| Formula | System | Theory | Remark | Result |
|---|---|---|---|---|
| bare Ru(0001) surface | reaction Ru(tmm)(CO)3 → Ru(tmm)(CO)2* + CO* (Ru(tmm)(CO)3 = tricarbonyl(trimethylenemethane)ruthenium) at a full inhibitor layer of benzenethiol (bound by PhSH → C6H5S* + ½ H2; 1.9 per nm²), less one molecule per cell,, 1.57 nm² supercell, gas pressure 10 Pa | transition-state theory on rev-vdW-DF2//r²SCAN+rVV10 | not checked against measurements; an unconfirmed saddle; the inhibitors move aside, over an unknown barrier; with estimated vibrations | E<sub>a</sub>(from adsorbed state, 250 °C) in the Arrhenius rate law 0.07 eV; log10 of the rate constant from the adsorbed state in s⁻¹ at 250 °C 12.4; log10 of the backward rate constant (s⁻¹) at 250 °C 10.3; log10 of the site-normalized forward reaction rate in s⁻¹ at 250 °C, treating the reaction as irreversible 4.2 |
| GaN(0001) with a mixed 3:1 OH:H<sub>2</sub>O termination, one group on every top Ga atom | reaction O-H* + MoCl5 → O-MoCl4* + HCl, 1.05 nm² supercell, gas pressure 10 Pa | transition-state theory on HSE06-D3(BJ)//r²SCAN+rVV10 | r2SCAN+rVV10 missed its lab check on sticking probabilities; a higher saddle may lie on the way; a lower, reacted state exists; includes a surface proton's move; other bonds change too; the polar slab has an unscreened field; the slab has a lower form | E<sub>a</sub>(from adsorbed state, 250 °C) in the Arrhenius rate law 1.17 eV; log10 of the rate constant from the adsorbed state in s⁻¹ at 250 °C 1.2 |
| amorphous SiO<sub>2</sub> with 4.1 OH/nm² | reaction C2H6ClSi* + H2 → C2H7ClSi + H* at a full inhibitor layer of dichlorodimethylsilane (bound by SiMe2Cl2 + H* → SiC2H6Cl* + HCl; 2.8 per nm²), 1.45 nm² supercell, gas pressure 10 Pa | transition-state theory on r²SCAN+rVV10 | this method missed its lab check on layers' densities and losses; one patch of a glass that a learned potential made; the slab has a lower form | E<sub>a</sub>(from adsorbed state, 250 °C) in the Arrhenius rate law 2.51 eV; log10 of the prefactor of the reaction from the adsorbed state in s⁻¹ at 250 °C 9.9; log10 of the rate constant from the adsorbed state in s⁻¹ at 250 °C -14.3; log10 of the backward rate constant (s⁻¹) at 250 °C -2.1; log10 of the probability of reaction per gas-surface collision at 250 °C -27.2 |
| bare W(110) surface | reaction Hf(NMe2)4 → C8H23HfN4* + H* (by C-H scission; Hf(NMe2)4 = tetrakis(dimethylamido)hafnium) at a full inhibitor layer of (dimethylamino)dimethyl(octyl)silane (bound by SiMe2(nOct)(NMe2) → SiC11H26N* + CH3*; 1.3 per nm²), less one molecule per cell,, 1.48 nm² supercell, gas pressure 10 Pa | transition-state theory on optB88-vdW//r²SCAN+rVV10 | not checked against measurements; with estimated vibrations | E<sub>a</sub>(from adsorbed state, 250 °C) in the Arrhenius rate law 0.43 eV; log10 of the rate constant from the adsorbed state in s⁻¹ at 250 °C 4.3; log10 of the backward rate constant (s⁻¹) at 250 °C -4.2; log10 of the probability of reaction per gas-surface collision at 250 °C -3.1 |
| bare TiN(100) | reaction [C4H9S]* + GaMe3 → Me* + [C4H9S]GaMe2 (GaMe3 = trimethylgallium) at a full inhibitor layer of butanethiol (bound by BuSH → C4H9S* + ½ H2; 5.6 per nm²), 1.78 nm² cell, gas at 10 Pa | transition-state theory on r²SCAN+rVV10 | not checked against measurements; from a constrained structure, not a true saddle; its electronic state is in doubt; the products lie above the transition state; the reference layer relaxed to a lower form; the top may be a constrained point on the way into the layer; with estimated vibrations | E<sub>a</sub>(from adsorbed state, 250 °C) in the Arrhenius rate law 1.87 eV; log10 of the prefactor of the reaction from the adsorbed state in s⁻¹ at 250 °C 10.6; log10 of the rate constant from the adsorbed state in s⁻¹ at 250 °C -7.4 |
| wurtzite-phase ZnO(0001) hydroxylated to a coverage of 5.6 bridge-bonded OH per nm² | reaction MoCl5 → MoCl4* + Cl* at a full inhibitor layer of aniline (bound by aniline + OH* → C6H6N* + H2O; 4.9 per nm²), less one molecule per cell,, 1.44 nm² supercell, gas pressure 10 Pa | transition-state theory on r²SCAN+rVV10 | not checked against measurements; from a constrained structure, not a true saddle; the adsorbed precursor is ionized, so this holds only at about one per cell; the inhibitors move aside, over an unknown barrier; the polar slab has an unscreened field; the top may be a constrained point on the way into the layer; the top of the way in, as none of the reaction's own was located; with estimated vibrations | E<sub>a</sub>(from adsorbed state, 400 °C) in the Arrhenius rate law 0.27 eV; log10 of the prefactor of the reaction from the adsorbed state in s⁻¹ at 400 °C 12.2; log10 of the rate constant from the adsorbed state in s⁻¹ at 400 °C 10.2; log10 of the site-normalized forward reaction rate in s⁻¹ at 400 °C, treating the reaction as irreversible 3.7 |
| amorphous HfO2 with 6.7 OH per nm² | reaction O-H* + HfCp(NMe2)3 → O-Hf(C5H5)(NMe2)2* + HNMe2 (HfCp(NMe2)3 = (cyclopentadienyl)tris(dimethylamido)hafnium) at a full inhibitor layer of trimethoxy(phenyl)silane (bound by SiPh(OMe)3 + H* → SiC8H11O2* + CH4O; 2.5 per nm²), less one molecule per cell,, 1.19 nm² cell, gas at 10 Pa | transition-state theory on rev-vdW-DF2//r²SCAN+rVV10 | not checked against measurements; a surface atom is drawn up, over an unknown barrier; an unconfirmed saddle; one patch of a glass that a learned potential made; the reference layer relaxed to a lower form; the top may be a constrained point on the way into the layer; with estimated vibrations | E<sub>a</sub>(from adsorbed state, 250 °C) in the Arrhenius rate law 1.40 eV; log10 of the rate constant from the adsorbed state in s⁻¹ at 250 °C -2.8; log10 of the backward rate constant (s⁻¹) at 250 °C 8.6; log10 of the probability of reaction per gas-surface collision at 250 °C -13.9 |
| amorphous Al<sub>2</sub>O<sub>3</sub> with 7.2 OH/nm² | reaction O-[C3H9Si]* + WF6 → O-WF5* + [C3H9Si]F at a full inhibitor layer of (dimethylamino)trimethylsilane (bound by SiMe3(NMe2) + H* → SiC3H9* + C2H7N; 2.7 per nm²), 1.11 nm² supercell, gas pressure 10 Pa | transition-state theory on r²SCAN+rVV10 | not checked against measurements; one patch of a glass that a learned potential made; the slab has a lower form; with estimated vibrations | E<sub>a</sub>(from adsorbed state, 400 °C) in the Arrhenius rate law 0.89 eV; log10 of the prefactor of the reaction from the adsorbed state in s⁻¹ at 400 °C 10.5; log10 of the rate constant from the adsorbed state in s⁻¹ at 400 °C 3.8; log10 of the backward rate constant (s⁻¹) at 400 °C -3.8; log10 of the probability of reaction per gas-surface collision at 400 °C -9.3 |
| H-terminated Co(0001) with one H atom in every fcc hollow | reaction MoCl5 → MoCl4* + Cl*, 0.84 nm² supercell, gas pressure 10 Pa | transition-state theory on r²SCAN+rVV10 | this method missed its lab check on sticking probabilities; a structure isn't fully relaxed; another reaction may be faster; the adsorbed molecule has a nearly broken bond; the saddle may be that of another motion | E<sub>a</sub>(from adsorbed state, 250 °C) in the Arrhenius rate law 0.74 eV; log10 of the prefactor of the reaction from the adsorbed state in s⁻¹ at 250 °C 13.4; log10 of the rate constant from the adsorbed state in s⁻¹ at 250 °C 6.3; log10 of the site-normalized forward reaction rate in s⁻¹ at 250 °C, treating the reaction as irreversible 1.4 |
| native oxide of tungsten, modeled as amorphous WO<sub>3</sub> with 4.1 OH per nm² | reaction [C4H9O3P]H* + HfCl4 → [C4H9O3P]HfCl3* + HCl at a full inhibitor layer of butylphosphonic acid (bound by BuPO3H2 + OH* → PC4H10O3* + H2O; 1.4 per nm²), 1.46 nm² supercell, gas pressure 10 Pa | transition-state theory on HSE06-D3(BJ)//r²SCAN+rVV10 | not checked against measurements; an unconfirmed saddle; one patch of a glass that a learned potential made; with estimated vibrations | E<sub>a</sub>(from adsorbed state, 250 °C) in the Arrhenius rate law 0.46 eV; log10 of the rate constant from the adsorbed state in s⁻¹ at 250 °C 8.6; log10 of the probability of reaction per gas-surface collision at 250 °C 0.0 |
| bare Cu(110) surface | reaction [C5H14NSi]* + HfCl4 → Cl* + [C5H14NSi]HfCl3* at a full inhibitor layer of (dimethylamino)trimethylsilane (bound by SiMe3(NMe2) → SiC5H14N* + ½ H2; 1.9 per nm²), 1.08 nm² supercell, gas pressure 10 Pa | transition-state theory on r²SCAN+rVV10 | not checked against measurements; from a constrained structure, not a true saddle; the top may be a constrained point on the way into the layer; with estimated vibrations | E<sub>a</sub>(from adsorbed state, 250 °C) in the Arrhenius rate law 0.64 eV; log10 of the prefactor of the reaction from the adsorbed state in s⁻¹ at 250 °C 13.1; log10 of the rate constant from the adsorbed state in s⁻¹ at 250 °C 6.9; log10 of the backward rate constant (s⁻¹) at 250 °C 7.4; log10 of the site-normalized forward reaction rate in s⁻¹ at 250 °C, treating the reaction as irreversible 4.0 |
| Si(100)-2×1 fully covered by H–Si–Si–NH<sub>2</sub> dimers with the same orientation along the row | reaction N-H* + MoCl5 → N-MoCl4* + HCl, 1.18 nm² supercell, gas pressure 10 Pa | transition-state theory on optB88-vdW//r²SCAN+rVV10 | r2SCAN+rVV10 missed its lab check on sticking probabilities; a higher saddle may lie on the way; includes a rearrangement of the surface; the adsorbed molecule has a nearly broken bond; the saddle covers only part of the step; the saddle may be that of another motion | E<sub>a</sub>(from adsorbed state, 250 °C) in the Arrhenius rate law 0.41 eV; log10 of the rate constant from the adsorbed state in s⁻¹ at 250 °C 7.6 |
| wurtzite CoO(0001) with 5.7 bridging OH per nm² (a model of native cobalt oxide) | reaction [C2H5O]* + Ru(tmm)(CO)3 → [C2H5O]Ru(tmm)(CO)2* + CO (Ru(tmm)(CO)3 = tricarbonyl(trimethylenemethane)ruthenium) at a full inhibitor layer of ethanol (bound by EtOH + OH* → C2H5O* + H2O; 5.7 per nm²), 1.40 nm² supercell, gas pressure 10 Pa | transition-state theory on HSE06-D3(BJ)//r²SCAN+rVV10 | not checked against measurements; from a constrained structure, not a true saddle; with estimated vibrations | E<sub>a</sub>(from adsorbed state, 250 °C) in the Arrhenius rate law 5.01 eV; log10 of the rate constant from the adsorbed state in s⁻¹ at 250 °C -35.2; log10 of the probability of reaction per gas-surface collision at 250 °C -50.3 |
| bare Mo(110) surface | reaction AlCl3 → AlCl* + Cl* + Cl* at a full inhibitor layer of butanethiol (bound by BuSH → C4H9S* + ½ H2; 5.9 per nm²), 1.54 nm² supercell, gas pressure 10 Pa | transition-state theory on optB88-vdW//r²SCAN+rVV10 | not checked against measurements; from a constrained structure, not a true saddle; the inhibitors move aside, over an unknown barrier; the top may be a constrained point on the way into the layer; with estimated vibrations | E<sub>a</sub>(from adsorbed state, 250 °C) in the Arrhenius rate law 2.45 eV; log10 of the rate constant from the adsorbed state in s⁻¹ at 250 °C -10.9; log10 of the backward rate constant (s⁻¹) at 250 °C 0.0; log10 of the site-normalized forward reaction rate in s⁻¹ at 250 °C, treating the reaction as irreversible -18.5 |
| a-Si<sub>3</sub>N<sub>4</sub> slab terminated by NH<sub>2</sub> (4.3 nm⁻²) and NH (4.3 nm⁻²) | reaction N-H* + Rh(acac)3 → N-Rh(acac)2* + Hacac (Rh(acac)3 = tris(acetylacetonato)rhodium), 2.33 nm² supercell, gas pressure 10 Pa | transition-state theory on r²SCAN+rVV10 | this method missed its lab check on sticking probabilities; a lower path may exist; its edge-sharing tetrahedra may be unusually reactive; one patch of a glass that a learned potential made; the slab has a lower form | E<sub>a</sub>(from adsorbed state, 250 °C) in the Arrhenius rate law 1.64 eV; log10 of the prefactor of the reaction from the adsorbed state in s⁻¹ at 250 °C 12.3; log10 of the rate constant from the adsorbed state in s⁻¹ at 250 °C -3.5; log10 of the backward rate constant (s⁻¹) at 250 °C 7.0; log10 of the probability of reaction per gas-surface collision at 250 °C -13.4 |
| Si<sub>0.5</sub>Ge<sub>0.5</sub>(100)(2×1) at 1 ML H coverage (one H on each dimer atom) | reaction Ge-H* + SiCl4 → Ge-Cl* + SiHCl3, 1.22 nm² supercell, gas pressure 10 Pa | transition-state theory on HSE06-D3(BJ)//r²SCAN+rVV10 | r2SCAN+rVV10 missed its lab check on sticking probabilities; one random arrangement of the alloy | E<sub>a</sub>(from adsorbed state, 250 °C) in the Arrhenius rate law 1.48 eV; log10 of the rate constant from the adsorbed state in s⁻¹ at 250 °C -2.1; log10 of the backward rate constant (s⁻¹) at 250 °C -1.8; log10 of the probability of reaction per gas-surface collision at 250 °C -14.1 |
| bare CoSi2(111), ending in a Si-Co-Si trilayer | reaction MoO2Cl2 → MoO2Cl* + Cl* at a full inhibitor layer of (dimethylamino)trimethylsilane (bound by SiMe3(NMe2) → SiC5H14N* + H*; 2.7 per nm²), 1.10 nm² cell, gas at 10 Pa | transition-state theory on rev-vdW-DF2//r²SCAN+rVV10 | not checked against measurements; from a constrained structure, not a true saddle; the inhibitors move aside, over an unknown barrier; the top may be a constrained point on the way into the layer; with estimated vibrations | E<sub>a</sub>(from adsorbed state, 400 °C) in the Arrhenius rate law 0.65 eV; log10 of the rate constant from the adsorbed state in s⁻¹ at 400 °C 5.8; log10 of the backward rate constant (s⁻¹) at 400 °C 2.3; log10 of the site-normalized forward reaction rate in s⁻¹ at 400 °C, treating the reaction as irreversible -3.9 |
| non-crystalline RuO<sub>2</sub> skin on Ru(0001) carrying 3.8 OH groups per nm² (native oxide of ruthenium, modelled) | reaction O-H* + Ru(EtCp)2 → O-Ru(EtCp)* + EtCpH (Ru(EtCp)2 = bis(ethylcyclopentadienyl)ruthenium) at a full inhibitor layer of bis(dimethylamino)dimethylsilane (bound by SiMe2(NMe2)2 + H* → SiC4H12N* + C2H7N; 1.9 per nm²), 1.57 nm² supercell, gas pressure 10 Pa | transition-state theory on rev-vdW-DF2//r²SCAN+rVV10 | not checked against measurements; a spectator ligand has slipped on or left its metal; its electronic state is in doubt; one patch of a glass that a learned potential made; with estimated vibrations | E<sub>a</sub>(from adsorbed state, 250 °C) in the Arrhenius rate law 2.60 eV; log10 of the rate constant from the adsorbed state in s⁻¹ at 250 °C -12.5; log10 of the probability of reaction per gas-surface collision at 250 °C -26.6 |
| amorphous MoO3 with 4.1 OH per nm² (a model of molybdenum's native oxide), carrying the product of O-H* + Mo(NtBu)2(NMe2)2 → O-Mo(NtBu)2(NMe2)* + HNMe2 | reaction Mo(NtBu)2(NMe2)* + H2 → MoH(NtBu)2* + HNMe2, 1.46 nm² supercell, gas pressure 10 Pa | transition-state theory on rev-vdW-DF2//r²SCAN+rVV10 | not checked against measurements; from a constrained structure, not a true saddle; one patch of a glass that a learned potential made; with estimated vibrations | E<sub>a</sub>(from adsorbed state, 250 °C) in the Arrhenius rate law 1.06 eV; log10 of the rate constant from the adsorbed state in s⁻¹ at 250 °C 1.7; log10 of the probability of reaction per gas-surface collision at 250 °C -11.2 |
| bare NiAl(110) | reaction Ru(EtCp)2 → C14H17Ru* + H* (by C-H scission; Ru(EtCp)2 = bis(ethylcyclopentadienyl)ruthenium), 0.92 nm² cell, gas at 10 Pa | transition-state theory on optB88-vdW//r²SCAN+rVV10 | r2SCAN+rVV10 missed its lab check on sticking probabilities; crowded by its periodic images | E<sub>a</sub>(from adsorbed state, 250 °C) in the Arrhenius rate law 0.90 eV; log10 of the rate constant from the adsorbed state in s⁻¹ at 250 °C 4.0; log10 of the backward rate constant (s⁻¹) at 250 °C 10.0; log10 of the probability of reaction per gas-surface collision at 250 °C -3.2 |
| Cu2O(100) with 5.6 bridging OH per nm² (a model of copper's native oxide), carrying the product of Ru(C6H6)(chd) → C12H13Ru* + H* (by C-H scission, and then H2O leaves to the gas, taking the surface's OH with it) | reaction Ru(chd)(C6H5)* + H2 → Ru(C6H5)(H2)* + chd (with the co-reactant's H-H bond parted), 1.43 nm² cell, gas at 10 Pa | transition-state theory on optB88-vdW//r²SCAN+rVV10 | not checked against measurements; a higher saddle may lie on the way; a lower path may exist; an unconfirmed saddle; the precursor's own reaction is doubtful; the saddle may be that of another motion; with estimated vibrations | E<sub>a</sub>(from adsorbed state, 250 °C) in the Arrhenius rate law 1.15 eV; log10 of the rate constant from the adsorbed state in s⁻¹ at 250 °C 1.1; log10 of the backward rate constant (s⁻¹) at 250 °C 6.9; log10 of the probability of reaction per gas-surface collision at 250 °C -11.8 |
| hydroxylated (0001) surface of hexagonal La<sub>2</sub>O<sub>3</sub> with 10.0 OH groups per nm² | reaction [C6H6N]* + MoO2Cl2 → Cl* + [C6H6N]MoO2Cl at a full inhibitor layer of aniline (bound by aniline + OH* → C6H6N* + H2O; 3.3 per nm²), 1.20 nm² supercell, gas pressure 10 Pa | transition-state theory on HSE06-D3(BJ)//r²SCAN+rVV10 | not checked against measurements; from a constrained structure, not a true saddle; the constraint may raise the top; the slab has a lower form; the surface has many forms, and lower ones may exist; with estimated vibrations | E<sub>a</sub>(from adsorbed state, 400 °C) in the Arrhenius rate law 0.37 eV; log10 of the rate constant from the adsorbed state in s⁻¹ at 400 °C 8.5; log10 of the probability of reaction per gas-surface collision at 400 °C -2.3 |
| bare TiSi<sub>2</sub>(001) in the C54 phase | reaction C4H12NSi* + H2O → C4H13NSi + OH* at a full inhibitor layer of bis(dimethylamino)dimethylsilane (bound by SiMe2(NMe2)2 → SiC4H12N* + C2H6N*; 1.3 per nm²), 1.57 nm² supercell, gas pressure 10 Pa | transition-state theory on r²SCAN+rVV10 | this method missed its lab check on layers' densities and losses; the slab has a lower form | E<sub>a</sub>(from adsorbed state, 250 °C) in the Arrhenius rate law 0.49 eV; log10 of the prefactor of the reaction from the adsorbed state in s⁻¹ at 250 °C 12.5; log10 of the rate constant from the adsorbed state in s⁻¹ at 250 °C 7.8; log10 of the backward rate constant (s⁻¹) at 250 °C 2.5; E<sub>A</sub> (Arrhenius) for volatile product desorption at 250 °C 1.12 eV; base-10 logarithm of the Arrhenius A factor for release of the gaseous product from the surface, in s⁻¹, at 250 °C 19.2 |
| bare Ir(111) surface | reaction MoO2Cl2 → MoO2Cl* + Cl* at a full inhibitor layer of butanethiol (bound by BuSH → C4H9S* + ½ H2; 5.7 per nm²), less one molecule per cell,, 1.59 nm² supercell, gas pressure 10 Pa | transition-state theory on r²SCAN+rVV10 | not checked against measurements; from a constrained structure, not a true saddle; the adsorbed precursor is ionized, so this holds only at about one per cell; the top may be a constrained point on the way into the layer; with estimated vibrations | E<sub>a</sub>(from adsorbed state, 400 °C) in the Arrhenius rate law 0.69 eV; log10 of the prefactor of the reaction from the adsorbed state in s⁻¹ at 400 °C 12.2; log10 of the rate constant from the adsorbed state in s⁻¹ at 400 °C 7.0; log10 of the site-normalized forward reaction rate in s⁻¹ at 400 °C, treating the reaction as irreversible 1.9 |
| bare Ta(110) | reaction Hf(NMe2)4 → C8H23HfN4* + H* (by C-H scission; Hf(NMe2)4 = tetrakis(dimethylamido)hafnium), 1.23 nm² cell, gas at 10 Pa | transition-state theory on r²SCAN+rVV10 | this method missed its lab check on sticking probabilities | E<sub>a</sub>(from adsorbed state, 250 °C) in the Arrhenius rate law 0.26 eV; log10 of the prefactor of the reaction from the adsorbed state in s⁻¹ at 250 °C 12.6; log10 of the rate constant from the adsorbed state in s⁻¹ at 250 °C 10.1; log10 of the backward rate constant (s⁻¹) at 250 °C -5.4; log10 of the probability of reaction per gas-surface collision at 250 °C 0.0 |